Relaxed structures from a DFT study of interstitial N in Ga3AlP4 (P-43m)

They can include metastable forms and reference structures, such as a clean host or a free molecule. Learned potentials proposed many of the starting structures, and made any amorphous part.

A periodic cell (Al12Ga36NP48, charge +1), relaxed in r2SCAN with forces of up to 0.18 eV/Å left:
97
Lattice="5.4595 10.9189 5.4595 5.4595 5.4595 -10.9189 -5.4595 10.9189 -5.4595" pbc="T T T"
P 1.358 15.04 -12.324
P 4.041 17.819 -12.295
Ga 2.725 13.67 -10.989
Ga -2.698 13.65 -10.894
Al 0.011 16.382 -10.922
Ga 2.657 19.179 -10.915
Al 5.454 21.849 -10.917
P 4.116 9.47 -9.681
P 4.051 15.126 -9.679
P 1.344 12.31 -9.626
P 4.08 20.49 -9.56
P -1.32 15.012 -9.538
P 1.357 17.748 -9.548
Ga 2.639 10.74 -8.421
Ga 5.54 13.858 -8.425
Ga 2.736 5.464 -8.19
Ga 0.005 8.189 -8.192
Ga 5.458 8.206 -8.184
Ga -2.726 10.923 -8.19
Ga 8.155 10.941 -8.166
Ga 0.035 13.637 -8.161
Ga 2.732 16.391 -8.178
Ga 5.447 19.111 -8.21
Ga 2.747 21.832 -8.158
Ga 5.455 24.575 -8.209
Ga 0.013 19.079 -8.149
P 4.079 12.304 -7.453
P 6.819 20.468 -6.852
P 4.106 6.828 -6.829
P 1.391 9.559 -6.832
P 6.691 9.678 -6.789
P -1.357 12.288 -6.823
P 1.484 14.92 -6.785
P 6.81 15.017 -6.837
P 4.098 17.753 -6.825
P 1.371 20.47 -6.811
P 4.106 23.219 -6.826
N 4.124 12.273 -5.864
Ga 2.748 8.179 -5.459
Al 0.017 10.934 -5.474
Ga 8.184 13.641 -5.466
Ga -2.725 13.658 -5.463
Al 5.459 16.393 -5.466
Ga 8.171 19.046 -5.538
Al 5.446 21.821 -5.493
Al 0.015 5.471 -5.44
Ga -2.724 8.213 -5.45
Al 0.056 16.328 -5.443
Ga 2.735 19.108 -5.447
Al 5.345 10.996 -5.23
Ga 2.801 13.649 -5.191
P 1.38 6.835 -4.088
P -1.346 9.579 -4.1
P -4.102 12.306 -4.105
P -1.386 15.039 -4.09
P 9.543 15.023 -4.11
P 1.376 17.74 -4.085
P 6.828 17.743 -4.104
P 4.103 20.479 -4.093
P 4.066 9.494 -4.009
P 1.334 12.267 -4.032
P 6.863 12.31 -4.032
P 4.159 15.086 -3.996
Ga -2.722 10.95 -2.751
Ga 2.754 5.456 -2.739
Ga 0.013 8.204 -2.738
Ga 2.724 10.904 -2.682
Ga -0.026 13.69 -2.718
Ga 5.506 13.667 -2.664
Ga 2.736 16.424 -2.673
Ga 0.002 19.109 -2.73
P 1.38 4.091 -1.393
P -1.366 6.832 -1.395
P 4.103 12.29 -1.352
P 1.363 15.031 -1.357
P -1.369 17.75 -1.369
P 1.369 20.48 -1.368
P 4.133 6.773 -1.344
P 1.353 9.556 -1.344
P 6.862 15.037 -1.322
P 4.117 17.772 -1.332
Al 0 5.455 -0.062
Al -0.008 11.008 -0.064
Ga 2.767 8.183 -0.027
Al 5.47 10.922 0.004
Ga 2.733 13.659 0
P 1.369 6.817 1.306
P 4.1 9.547 1.352
P 1.362 12.296 1.351
P 6.835 12.288 1.361
P 4.097 15.022 1.358
P 1.364 17.757 1.353
Ga 2.727 10.91 2.699
Ga 5.462 13.649 2.713
Ga 2.724 16.381 2.711
P 4.105 12.254 4.05
Al 5.459 10.921 5.453

A periodic cell (Al12Ga36NP48, atomic moments summing to 0.5 μB), relaxed in r2SCAN with forces of up to 0.21 eV/Å left:
97
Lattice="5.4595 10.9189 5.4595 5.4595 5.4595 -10.9189 -5.4595 10.9189 -5.4595" pbc="T T T"
Ga 0.024 13.631 -13.649
Ga 2.724 16.396 -13.649
P 1.355 15.033 -12.293
P 4.097 17.75 -12.275
Ga 2.84 8.411 -11.031
Al -0.045 16.4 -10.963
Al 5.449 5.471 -10.912
Al -0.001 10.954 -10.922
Ga -2.728 13.629 -10.891
Ga 2.727 13.678 -10.921
Ga 2.722 19.104 -10.908
Al 5.469 21.808 -10.902
P 4.153 9.656 -9.551
P 1.361 12.312 -9.559
P -1.372 15.032 -9.561
P 1.365 17.721 -9.554
P 4.099 15.026 -9.55
P 6.828 17.746 -9.545
P 4.102 20.448 -9.531
Ga 5.43 8.181 -8.205
Ga -2.787 10.983 -8.178
Ga 2.731 10.965 -8.186
Ga 5.461 13.629 -8.216
Ga -0.001 13.677 -8.19
Ga 8.189 16.378 -8.184
Ga 0.01 19.104 -8.196
Ga 2.729 21.824 -8.187
Ga -0.113 8.412 -8.081
Ga 2.784 16.399 -8.134
Ga 5.478 19.089 -8.144
P 3.986 6.789 -6.934
P 6.856 14.941 -6.872
P 6.831 20.578 -6.893
P 6.809 9.538 -6.83
P 1.366 9.656 -6.766
P -1.378 12.313 -6.825
P 4.104 12.294 -6.816
P 1.37 15.027 -6.819
P 9.544 17.768 -6.817
P 1.387 20.446 -6.814
P 4.089 23.21 -6.831
P 4.224 17.686 -6.694
Al 0.006 5.469 -5.47
Ga -2.737 8.216 -5.476
Ga 2.713 8.182 -5.49
Al 5.459 10.908 -5.459
Ga 2.704 13.629 -5.458
Ga 8.211 13.595 -5.486
Ga -2.738 13.67 -5.46
Al 0.004 16.385 -5.455
Al -0.025 10.976 -5.421
Ga 2.774 19.088 -5.439
Al 5.588 16.153 -5.33
P 6.738 18.355 -4.182
P 1.354 6.838 -4.106
P 4.089 9.538 -4.111
P -1.377 9.571 -4.098
P -4.103 12.296 -4.104
P 1.351 12.297 -4.07
P 6.822 12.271 -4.094
P 4.046 14.943 -4.063
P 9.604 14.94 -4.134
P -1.364 15.019 -4.098
N 6.826 16.725 -4.088
P 1.371 17.746 -4.091
P 4.027 20.58 -4.091
Ga -2.72 5.525 -2.789
Ga 8.13 16.131 -2.787
Ga -0.015 2.758 -2.736
Ga 2.728 5.479 -2.737
Ga -0.002 8.21 -2.737
Ga 2.723 10.906 -2.737
Ga 5.43 13.596 -2.706
Ga -0.002 13.666 -2.715
Ga 2.734 16.379 -2.73
Ga 0.002 19.096 -2.719
P 1.363 4.114 -1.377
P 4.101 6.833 -1.363
P -1.366 6.853 -1.378
P 1.361 9.56 -1.365
P 1.378 15.014 -1.355
P -1.346 17.693 -1.369
P 4.103 17.766 -1.377
P 1.348 20.497 -1.37
P 4.09 12.233 -1.344
P 6.786 14.936 -1.313
Al 0.037 5.515 -0.024
Ga 2.744 8.207 0
Al 0.006 10.925 0.006
Al 5.477 10.89 0.012
Ga 2.737 13.637 0.002
P 4.088 15.036 1.349
P 1.365 17.769 1.324
P 1.39 6.837 1.35
P 4.107 9.553 1.379
P 6.786 12.308 1.368
Ga 2.723 5.446 2.724

A periodic cell (Al12Ga36NP48, charge +2, atomic moments summing to 0.6 μB), relaxed in r2SCAN:
97
Lattice="5.4595 10.9189 5.4595 5.4595 5.4595 -10.9189 -5.4595 10.9189 -5.4595" pbc="T T T"
Ga 2.695 10.955 -13.617
Ga -0.032 13.673 -13.636
P 1.377 15.04 -12.313
P 4.036 23.181 -12.234
Al -0.072 10.971 -10.881
Ga 2.763 13.664 -10.943
Al 0.018 16.406 -10.929
Ga 2.712 19.118 -10.929
Al 5.471 21.844 -10.896
N 5.905 6.786 -9.596
P 4.048 9.583 -9.587
P 1.397 12.302 -9.598
P 6.822 12.297 -9.552
P -1.334 15.029 -9.569
P 4.093 15.038 -9.559
P 1.369 17.76 -9.555
P 6.789 17.779 -9.554
P 4.065 20.501 -9.568
P 6.798 23.25 -9.539
Ga 5.31 8.117 -8.271
Ga 0.132 13.738 -8.259
Ga -0.032 8.227 -8.163
Ga 2.728 10.949 -8.192
Ga 8.142 10.888 -8.206
Ga 5.436 13.653 -8.198
Ga 2.762 16.43 -8.186
Ga 8.096 16.398 -8.179
Ga 5.427 19.148 -8.187
Ga 2.712 21.865 -8.193
Ga -2.693 11.075 -8.112
P 6.785 9.453 -6.924
P -1.145 12.345 -6.893
P 9.401 17.839 -6.876
P 4.05 6.795 -6.813
P 1.392 9.556 -6.834
P 4.096 12.29 -6.825
P 6.765 15.028 -6.82
P 1.427 15.062 -6.82
P 4.09 17.794 -6.799
P 1.352 20.497 -6.827
P 6.733 20.548 -6.815
P 4.049 23.244 -6.812
P -3.848 10.229 -6.154
Ga -2.463 13.77 -5.625
Al 5.441 10.858 -5.515
Ga 8.076 13.637 -5.452
Al 0.037 16.398 -5.474
Ga 2.726 19.177 -5.453
Ga 8.079 19.185 -5.465
Ga 2.701 2.769 -5.441
Al -0.064 5.497 -5.425
Ga 2.729 8.186 -5.449
Al 0.105 10.928 -5.448
Ga 2.762 13.673 -5.447
Al 5.434 16.413 -5.437
Ga -2.694 8.269 -5.315
Al 10.45 16.54 -5.294
P -3.489 11.832 -4.565
P 1.401 6.788 -4.096
P 4.092 9.547 -4.099
P 6.756 12.242 -4.113
P 1.415 12.306 -4.075
P -1.307 15.047 -4.068
P 4.087 15.05 -4.065
P 1.394 17.772 -4.075
P 6.778 17.782 -4.074
P -1.155 9.489 -4.039
P 9.378 14.955 -4.021
P 4.028 20.526 -4.018
Ga -0.298 18.863 -2.958
Ga -0.022 2.758 -2.717
Ga 2.767 5.449 -2.728
Ga 0.13 8.118 -2.66
Ga 5.462 8.198 -2.733
Ga 2.767 10.924 -2.715
Ga 5.433 13.642 -2.725
Ga 0.055 13.658 -2.72
Ga 2.735 16.397 -2.672
Ga 8.076 16.381 -2.67
Ga -2.473 10.765 -2.618
P 1.389 4.082 -1.35
P -1.335 6.821 -1.359
P 4.112 6.832 -1.354
P 1.408 9.572 -1.337
P -1.32 12.321 -1.345
P 4.095 12.293 -1.33
P 1.372 15.032 -1.336
P 6.736 15.022 -1.319
P 4.038 17.83 -1.322
Al 0.014 5.452 0.013
Ga 2.736 8.184 0.002
Al 0.02 10.921 0.014
Al 5.484 10.941 0.011
Ga 2.733 13.66 0.028
P 4.067 9.618 1.382
P 6.809 12.315 1.402
P 4.055 15.048 1.404

A periodic cell (Al6Ga18NP24, charge -1), relaxed in r2SCAN with forces of up to 0.47 eV/Å left:
49
Lattice="-5.4595 -5.4595 5.4595 -5.4595 5.4595 5.4595 -5.4595 0 -10.9189" pbc="T T T"
Ga -8.184 -0.014 -8.192
P -6.824 1.373 -6.811
P -9.52 4.07 -6.811
Ga -8.183 -2.739 -5.479
Al -10.896 5.434 -5.46
Al -5.464 0.067 -5.395
Ga -8.067 2.819 -5.404
N -10.646 1.282 -4.816
P -9.541 -4.099 -4.106
P -6.827 -1.353 -4.095
P -12.241 4.082 -4.073
P -9.391 1.655 -3.892
Ga -10.925 -2.752 -2.748
Ga -5.437 -2.707 -2.746
Ga -8.175 0.032 -2.721
Ga -2.719 -0.013 -2.732
Ga -10.84 2.872 -2.582
P -9.554 -1.368 -1.39
P -4.063 -1.377 -1.355
P -12.273 1.386 -1.41
P -6.795 1.38 -1.347
P -9.492 4.239 -1.244
Al -10.901 0.05 -0.063
Ga -8.196 -2.74 -0.024
Al -5.455 -0.021 -0.009
Ga -8.138 2.772 0.012
P -6.838 -1.387 1.33
P -9.577 1.411 1.277
P -9.544 -4.061 1.404
P -12.185 -1.262 1.384
P -4.111 1.326 1.368
P -6.773 4.108 1.377
Ga -8.291 -0.019 2.593
Ga -5.45 -2.767 2.689
Ga -13.622 0.038 2.729
Ga -10.907 -2.699 2.75
Ga -5.446 2.69 2.759
P -6.961 1.308 3.904
P -6.806 -4.12 4.085
P -9.543 -1.366 4.091
P -4.101 -1.412 4.052
P -12.254 1.387 4.083
Al -5.701 -0.138 5.242
Ga -8.219 -2.802 5.449
Al -10.899 0.006 5.444
Ga -8.097 2.671 5.451
P -6.876 -1.47 6.796
P -9.528 1.347 6.796
Ga -8.169 -0.028 8.153

A periodic cell (Al6Ga18NP24, charge -1), relaxed in r2SCAN with forces of up to 0.40 eV/Å left:
49
Lattice="-5.4595 -5.4595 5.4595 -5.4595 5.4595 5.4595 -5.4595 0 -10.9189" pbc="T T T"
P -6.817 -1.353 -9.533
P -9.559 -1.378 -6.803
P -6.852 1.344 -6.827
Ga -8.146 -2.785 -5.454
Al -5.481 -0.02 -5.455
Ga -8.293 2.634 -5.465
P -9.568 -4.114 -4.111
P -6.821 -1.375 -4.068
P -9.619 1.304 -4.074
P -4.122 1.358 -4.096
Ga -10.946 -2.763 -2.759
Ga -5.513 2.711 -2.751
Ga -8.212 -0.016 -2.719
Ga -2.739 0.038 -2.719
Ga -10.939 2.701 -2.706
Ga -5.425 -2.573 -2.565
P -12.426 1.321 -1.52
P -6.85 -4.07 -1.396
P -9.594 -1.409 -1.394
P -6.863 1.373 -1.341
P -9.565 4.078 -1.348
P -4.073 -1.212 -1.229
Al -11.211 -0.174 -0.189
Ga -8.221 -2.743 -0.005
Al -0.024 0.007 -0.005
Al -5.508 0.069 0.079
Ga -8.152 2.791 0.062
N -10.762 1.062 0.942
P -12.414 -1.506 1.33
P -6.866 -1.353 1.381
P -4.127 1.4 1.415
P -6.791 4.173 1.388
P -9.441 1.629 1.623
Ga -5.475 -2.707 2.727
Ga -13.649 -0.026 2.692
Ga -2.756 -0.011 2.737
Ga -8.178 0.045 2.776
Ga -5.492 2.759 2.759
P -6.837 -4.068 4.097
P -9.604 -1.356 4.067
P -4.129 4.096 4.099
P -6.815 1.386 4.152
Ga -8.253 -2.732 5.438
Al -10.951 0.04 5.416
Al -5.497 -0.035 5.474
Ga -8.188 2.771 5.486
P -6.886 -1.396 6.804
P -9.614 1.398 6.762
Ga -8.309 -0.012 8.085

A periodic cell (Al6Ga18NP24, charge -1), relaxed in r2SCAN with forces of up to 0.26 eV/Å left:
49
Lattice="-5.4595 -5.4595 5.4595 -5.4595 5.4595 5.4595 -5.4595 0 -10.9189" pbc="T T T"
Al -5.491 0.02 -10.854
P -6.84 -1.388 -9.508
P -7.216 1.602 -7.103
N -5.696 1.279 -6.504
Ga -8.349 2.756 -5.467
Ga -8.182 -2.748 -5.437
Al -5.206 -0.029 -5.416
P -9.517 -4.134 -4.068
P -12.24 -1.354 -4.084
P -6.778 -1.34 -4.141
P -9.598 1.342 -4.067
Ga -8.169 -0.009 -2.755
Ga -13.642 -0.039 -2.725
Ga -10.937 2.689 -2.683
Ga -5.428 2.682 -2.743
Ga -10.828 -2.834 -2.619
Ga -2.664 -0.048 -2.637
P -9.503 -1.36 -1.354
P -6.791 1.316 -1.388
P -9.47 3.974 -1.355
P -4.086 -1.409 -1.342
P -12.301 1.33 -1.334
Ga -8.184 -2.763 0.021
Al -10.914 -0.044 -0.003
Al -5.465 -0.037 -0.009
Ga -8.139 2.642 0.007
P -12.276 -1.444 1.328
P -4.147 1.349 1.336
P -6.809 -1.394 1.382
P -9.551 1.323 1.37
P -6.822 4.074 1.365
P -9.422 -4.141 1.485
Ga -13.62 -0.078 2.731
Ga -2.863 -0.075 2.712
Ga -8.185 -0.029 2.744
Ga -10.918 2.719 2.713
Ga -5.47 2.724 2.725
Ga -5.483 -2.785 2.764
P -9.557 -1.382 4.109
P -4.145 -1.431 4.126
P -12.279 1.345 4.084
P -6.826 1.363 4.086
P -4.194 4.157 4.1
P -6.835 -4.103 4.171
Ga -8.186 -2.712 5.514
Al -10.921 -0.011 5.459
Al -5.489 -0.001 5.453
Ga -8.184 2.697 5.489
P -9.56 1.337 6.844

A periodic cell (Al6Ga18NP24, charge +1), relaxed in r2SCAN with forces of up to 0.28 eV/Å left:
49
Lattice="-5.4595 -5.4595 5.4595 -5.4595 5.4595 5.4595 -5.4595 0 -10.9189" pbc="T T T"
P -6.791 -1.341 -9.549
P -6.774 1.384 -6.892
Ga -8.201 2.659 -5.554
Ga -8.154 -2.572 -5.498
Al -5.397 0.102 -5.479
Al -10.772 -5.394 -5.302
P -6.783 -1.227 -4.132
P -9.563 1.383 -4.113
P -9.336 -3.812 -3.882
Ga -5.42 -2.565 -2.758
N -8.186 -4.361 -2.73
Ga -10.956 -2.566 -2.703
Ga -2.625 0.036 -2.677
Ga -8.187 0.057 -2.731
Ga -11.008 2.645 -2.744
Ga -5.367 2.644 -2.718
P -7.041 -3.809 -1.58
P -12.402 1.375 -1.368
P -15.018 -1.323 -1.338
P -4.064 -1.273 -1.348
P -9.594 -1.224 -1.331
P -6.811 1.383 -1.347
P -9.677 3.896 -1.244
Ga -8.225 -2.57 0.036
Al -10.981 0.105 0.016
Al -5.441 0.053 0.033
Ga -8.175 2.658 0.094
P -12.155 -1.562 1.242
P -6.818 4.136 1.336
P -9.435 -4.085 1.364
P -6.822 -1.291 1.398
P -9.604 1.385 1.431
P -4.074 1.422 1.381
Ga -5.458 -2.68 2.728
Ga -13.639 -0.786 2.734
Ga -2.703 0.028 2.696
Ga -5.459 2.781 2.729
Ga -8.215 0.029 2.761
P -9.585 -1.34 4.088
P -4.097 -1.29 4.061
P -6.844 1.422 4.078
P -6.723 -4.042 4.19
Al -11.066 0.066 5.3
Al -5.477 0.054 5.426
Ga -8.187 2.784 5.444
Ga -8.19 -2.677 5.472
P -9.652 1.418 6.725
P -6.853 -1.274 6.805
Ga -8.292 0.035 8.133

A periodic cell (Al6Ga18NP24, charge +1), relaxed in r2SCAN with forces of up to 0.30 eV/Å left:
49
Lattice="-5.4595 -5.4595 5.4595 -5.4595 5.4595 5.4595 -5.4595 0 -10.9189" pbc="T T T"
P -6.697 1.165 -6.962
Ga -8.187 -2.672 -5.462
Ga -8.202 1.94 -5.483
Al -10.957 -5.295 -5.414
Al -5.383 -0.072 -5.447
P -9.586 -3.959 -4.057
P -6.814 -1.345 -4.072
P -9.682 1.178 -3.971
Ga -5.437 -2.678 -2.695
Ga -10.976 -2.623 -2.718
Ga -2.732 0.05 -2.722
Ga -10.863 2.838 -2.74
Ga -8.178 -0.067 -2.639
P -6.817 1.408 -1.399
P -12.246 1.498 -1.404
P -9.447 4.109 -1.357
P -6.818 -4.026 -1.334
P -9.603 -1.347 -1.299
P -4.073 -1.307 -1.348
P -14.784 -1.073 -1.143
Ga -8.211 -2.705 0.027
N -13.596 -1.635 -0.032
Al -5.461 0.055 -0.004
Al -10.874 0.173 -0.037
Ga -8.085 2.764 0.05
P -12.489 -1.067 1.159
P -6.845 -1.309 1.343
P -9.585 -4.067 1.354
P -4.093 1.401 1.385
P -9.52 1.456 1.384
P -6.722 4.14 1.462
Ga -11.068 -2.655 2.565
Ga -2.742 -0.077 2.628
Ga -5.48 -2.677 2.692
Ga -8.185 0.051 2.715
Ga -13.688 0.151 2.77
Ga -5.298 2.786 2.891
P -9.643 -1.317 4.002
P -6.847 -4.014 4.07
P -4.105 -1.345 4.073
P -6.792 1.387 4.103
Ga -8.278 -2.7 5.403
Ga -8.166 2.752 5.424
Al -5.54 -0.074 5.45
Al -10.916 0.043 5.461
P -6.933 -1.352 6.82
P -9.557 1.436 6.793
P -6.778 4.104 6.755
Ga -8.154 0.152 8.147

A periodic cell (Al6Ga18NP24, charge +2, atomic moments summing to 0.6 μB), relaxed in r2SCAN with forces of up to 0.15 eV/Å left:
49
Lattice="-5.4595 -5.4595 5.4595 -5.4595 5.4595 5.4595 -5.4595 0 -10.9189" pbc="T T T"
Ga -8.2 0.038 -8.166
P -9.557 -1.335 -6.815
P -6.786 1.415 -6.841
Ga -8.2 -2.712 -5.469
Al -5.467 0.042 -5.454
Al -10.869 0.077 -5.464
Ga -8.049 2.909 -5.522
P -9.53 -4.138 -4.151
P -6.796 -1.382 -4.131
P -12.253 -1.317 -4.124
P -9.449 1.509 -4.149
P -4.163 1.407 -4.043
Ga -10.911 2.838 -2.852
Ga -10.918 -2.771 -2.845
Ga -8.132 0.056 -2.837
Ga -2.785 0.016 -2.702
Ga -5.595 -2.66 -2.566
Ga -5.433 2.702 -2.555
P -9.448 -1.444 -1.563
P -12.407 1.506 -1.605
P -4.15 -1.323 -1.322
P -6.895 1.346 -1.315
P -9.603 4.073 -1.336
P -6.923 -4.051 -1.235
Al -10.975 -0.004 -0.755
Ga -8.263 -2.655 0.111
Al -5.492 0.031 0.067
Ga -8.37 2.595 0.054
N -10.938 0.033 1.059
P -1.404 -1.287 1.319
P -6.88 -1.303 1.432
P -4.112 1.391 1.406
P -6.97 4.02 1.405
P -12.09 -1.13 1.6
P -9.799 1.186 1.65
Ga -5.488 -2.696 2.758
Ga -5.491 2.738 2.75
Ga -8.18 -0.051 2.923
Ga -13.734 0.087 2.866
P -6.856 -4.072 4.082
P -9.587 -1.37 4.237
P -6.845 1.419 4.151
Al -5.476 -5.442 5.401
Ga -8.168 -2.748 5.514
Al -11.043 -0.031 5.526
Ga -8.243 2.762 5.483
P -9.661 1.402 6.789
Ga -8.277 0.019 8.057
P -9.544 -1.317 9.512

A periodic cell (Al6Ga18NP24, charge +2, atomic moments summing to 0.6 μB), relaxed in r2SCAN with forces of up to 0.58 eV/Å left:
49
Lattice="-5.4595 -5.4595 5.4595 -5.4595 5.4595 5.4595 -5.4595 0 -10.9189" pbc="T T T"
P -6.858 1.246 -6.741
Ga -8.196 -2.678 -5.414
Al -5.416 -0.088 -5.425
Ga -8.241 2.634 -5.41
P -9.53 -4.135 -4.108
P -6.81 -1.389 -4.059
P -9.663 1.222 -4.114
P -4.06 1.325 -4.113
P -12.275 -1.403 -3.372
Ga -2.704 -0.063 -2.779
Ga -10.917 2.69 -2.751
Ga -5.453 2.666 -2.77
Ga -8.189 -0.028 -2.74
Ga -10.708 -3.028 -2.453
Ga -13.848 0.229 -2.491
P -4.064 -1.388 -1.392
P -6.816 1.337 -1.392
P -9.55 4.05 -1.396
P -9.52 -1.377 -1.314
P -12.266 1.404 -1.284
Ga -8.117 -2.785 0.021
Al -10.943 -0.048 0.038
Al -5.396 0.015 -0.044
Ga -8.18 2.693 -0.043
P -6.773 -1.354 1.325
P -9.562 1.356 1.321
P -3.974 1.432 1.284
P -6.807 4.061 1.302
P -12.309 -1.441 1.358
Ga -5.415 -2.748 2.639
Ga -8.181 0.006 2.639
Ga -5.429 2.719 2.632
Ga -13.618 -0.054 2.732
Ga -2.705 -0.008 2.662
Ga -10.893 2.696 2.729
P -6.74 -4.156 3.987
P -9.549 -1.357 3.989
P -4.05 -1.407 4.011
P -6.817 1.378 3.98
P -12.259 1.33 4.071
P -4.118 4.021 4.118
Ga -8.125 -2.741 5.19
Al -5.535 -0.085 5.25
Al -10.902 -0.051 5.415
Ga -8.139 2.717 5.394
Al -5.475 5.443 5.469
N -6.776 -1.353 5.959
P -9.516 1.337 6.743
P -6.81 4.048 6.802

A periodic cell (Al6Ga18NP24, charge +2, net moment 1 μB), relaxed in HSE06 with forces of up to 0.18 eV/Å left:
49
Lattice="-5.4595 -5.4595 5.4595 -5.4595 5.4595 5.4595 -5.4595 0 -10.9189" pbc="T T T"
Ga -8.313 0.001 -8.052
P -6.933 1.432 -6.784
P -9.637 -1.395 -6.704
Ga -7.947 -2.592 -5.592
Al -5.476 0.091 -5.479
Al -10.967 0.008 -5.353
Ga -8.16 2.832 -5.324
N -10.477 -4.105 -4.109
P -6.768 -1.303 -4.078
P -9.551 1.405 -4.099
Ga -11.049 -2.775 -2.78
Ga -10.83 2.842 -2.779
Ga -8.197 0.021 -2.738
Ga -2.815 0.004 -2.702
Ga -5.382 2.668 -2.663
Ga -13.642 0.171 -2.609
P -9.55 -1.445 -1.471
P -12.091 1.441 -1.412
P -9.531 4.204 -1.386
P -6.765 -4.03 -1.315
P -4.142 -1.359 -1.338
P -6.844 1.374 -1.349
P -14.801 -0.676 -0.662
Ga -8.201 -2.706 0.002
Al -10.817 -0.027 -0.049
Al -5.506 0.005 0.017
Ga -8.222 2.761 -0.029
Al -0.488 0.196 0.202
P -14.415 0.915 0.924
P -9.532 1.372 1.349
P -9.544 -4.09 1.352
P -12.084 -1.41 1.4
P -6.853 -1.344 1.388
P -4.112 1.371 1.401
P -6.88 4.153 1.378
P -1.537 -1.389 1.489
Ga -5.8 2.472 2.512
Ga -10.892 2.736 2.709
Ga -5.524 -2.703 2.782
Ga -8.223 0 2.751
Ga -13.35 -0.124 2.857
P -7.005 -3.995 4.077
P -9.604 -1.321 4.13
P -6.892 1.361 4.203
Ga -8.271 -2.624 5.509
Al -10.916 0.03 5.512
Ga -8.298 2.742 5.521
P -6.943 -1.298 6.93
P -9.617 1.386 6.917

A periodic cell (Al6Ga18NP24, net moment 1 μB), relaxed in HSE06 with forces of up to 0.26 eV/Å left:
49
Lattice="-5.4595 -5.4595 5.4595 -5.4595 5.4595 5.4595 -5.4595 0 -10.9189" pbc="T T T"
Al -5.441 0.007 -10.854
P -6.899 1.298 -6.94
P -9.537 -1.485 -6.754
Al -5.492 -0.03 -5.52
Ga -8.136 2.696 -5.467
Ga -8.141 -2.797 -5.404
Al -10.784 0.018 -5.44
P -6.775 -1.399 -4.087
P -12.176 -1.288 -4.083
P -4.149 1.336 -4.123
P -12.175 3.962 -4.108
P -9.521 -4.126 -4.043
P -9.417 1.328 -4.042
Ga -10.902 -2.753 -2.726
Ga -13.603 0.009 -2.715
Ga -2.793 0.02 -2.726
Ga -10.824 2.653 -2.701
Ga -5.423 2.696 -2.683
Ga -8.059 -0.033 -2.645
P -4.041 -1.477 -1.403
P -9.52 -1.401 -1.36
P -14.96 -1.302 -1.287
P -12.226 1.33 -1.333
P -9.502 4.054 -1.343
P -6.647 1.284 -1.214
Ga -8.195 -2.802 -0.008
Al -10.87 -0.052 0.013
Ga -8.102 2.707 0.014
Al -5.29 -0.258 0.145
P -9.499 1.342 1.322
P -4.141 1.955 1.284
P -6.839 -1.489 1.384
P -12.238 -1.411 1.382
N -4.051 0.324 1.381
P -6.849 4.187 1.378
Ga -2.747 -0.287 2.674
Ga -13.616 -0.054 2.741
Ga -8.122 0.011 2.668
Ga -10.877 2.663 2.698
Ga -5.458 -2.805 2.77
Ga -5.536 2.936 2.852
P -9.514 -1.287 4.033
P -6.841 -4.141 4.136
P -12.255 1.332 4.084
P -6.723 1.318 4.071
Ga -8.031 -2.524 5.351
Ga -8.115 2.651 5.431
Al -10.88 0.012 5.461
P -9.514 1.352 6.835

A periodic cell (Al6Ga18NP24, charge -1), relaxed in HSE06 with forces of up to 0.25 eV/Å left:
49
Lattice="-5.4595 -5.4595 5.4595 -5.4595 5.4595 5.4595 -5.4595 0 -10.9189" pbc="T T T"
Al -5.446 0.007 -10.863
Ga -8.169 -0.293 -8.191
P -6.877 1.3 -6.908
P -9.528 -1.502 -6.724
Al -10.827 0.012 -5.477
Al -5.472 -0.021 -5.499
Ga -8.136 2.706 -5.464
Ga -8.141 -2.817 -5.39
P -6.777 -1.405 -4.094
P -12.177 -1.293 -4.082
P -9.449 1.313 -4.091
P -4.132 1.353 -4.107
P -12.148 3.962 -4.088
P -9.527 -4.138 -4.028
Ga -10.905 -2.75 -2.717
Ga -13.603 0.003 -2.718
Ga -8.108 -0.029 -2.705
Ga -2.767 0.02 -2.719
Ga -10.807 2.642 -2.708
Ga -5.445 2.686 -2.664
P -9.519 -1.396 -1.366
P -4.049 -1.428 -1.378
P -14.959 -1.301 -1.288
P -6.721 1.236 -1.29
P -12.221 1.326 -1.336
P -9.501 4.047 -1.333
Ga -8.179 -2.777 0.003
Al -10.865 -0.045 0.017
Ga -8.079 2.69 -0.002
Al -5.262 -0.122 0.174
P -4.308 1.837 1.108
P -9.498 1.354 1.329
P -12.238 -1.4 1.387
P -6.817 -1.443 1.368
P -6.838 4.174 1.379
N -3.98 0.225 1.46
Ga -8.126 0.01 2.679
Ga -10.86 2.693 2.715
Ga -5.455 -2.78 2.762
Ga -13.614 -0.053 2.76
Ga -5.449 2.898 2.785
P -9.514 -1.297 4.04
P -6.838 -4.11 4.143
P -12.245 1.346 4.089
P -6.735 1.356 4.051
Ga -8.093 -2.564 5.428
Ga -8.113 2.686 5.438
Al -10.879 0.003 5.463
P -9.513 1.358 6.831

A periodic cell (Al6Ga18NP24, charge -3), relaxed in HSE06 with forces of up to 0.22 eV/Å left:
49
Lattice="-5.4595 -5.4595 5.4595 -5.4595 5.4595 5.4595 -5.4595 0 -10.9189" pbc="T T T"
P -6.845 1.332 -6.875
P -9.489 -1.441 -6.777
Al -5.446 -0.015 -5.517
Ga -8.207 2.628 -5.477
Ga -7.953 -2.991 -5.248
P -9.752 -4.088 -4.109
P -6.853 -1.199 -4.096
P -9.597 1.331 -4.108
P -4.087 1.33 -4.12
Ga -10.896 2.775 -2.772
Ga -10.956 -2.68 -2.699
Ga -2.78 -0.057 -2.729
Ga -8.252 0.003 -2.676
Ga -5.467 2.627 -2.739
P -12.284 1.353 -1.576
P -15.003 -1.364 -1.363
P -4.18 -1.443 -1.448
P -9.499 4.147 -1.439
P -9.678 -1.274 -1.275
P -6.818 1.333 -1.33
P -6.858 -4.087 -1.206
Ga -8.253 -2.673 0.01
Al -5.428 -0.053 -0.026
Al -0.069 0.003 -0.038
Ga -8.173 2.769 -0.043
Al -11.168 0.233 0.234
P -12.291 -1.576 1.346
N -12.262 1.302 1.312
P -6.8 -1.384 1.368
P -9.362 1.353 1.359
P -4.108 1.354 1.353
P -6.808 4.083 1.38
Ga -13.437 0.204 2.474
Ga -11.166 2.467 2.462
Ga -5.424 -2.709 2.74
Ga -2.77 -0.055 2.723
Ga -8.114 -0.006 2.738
Ga -5.458 2.716 2.743
P -6.85 -4.103 4.024
P -9.578 -1.368 4.059
P -6.805 1.36 4.139
Ga -8.213 -2.756 5.413
Al -5.432 -0.062 5.425
Ga -8.24 2.757 5.411
Al -10.935 -0.006 5.478
P -6.857 -1.391 6.767
P -9.574 1.365 6.791
P -6.854 4.084 6.777
Ga -8.206 -0.007 8.102
